DFT results

zinc-blende gallium(III) arsenide in F4̄3m, silver on the gallium site (Ag_Ga), charge -1, spin 1/2, about C1 symmetry, nucleus: As with 3 Ga at 2.40 to 2.44 Å and 1 Ag at 2.51 Å, 4.06 Å from the atom with the most spin; HSE (remark: sensitive to the k-mesh; the isotropic part lacks core polarization; in a test radical the isotropic part was over 25% off the all-electron value); principal HFCC A(⁷⁵As), smallest in magnitude 18.9 MHz; ⁷⁵As principal hyperfine coupling constant of intermediate magnitude 20.7 MHz; arsenic-75 hyperfine tensor eigenvalue with the largest absolute value 123 MHz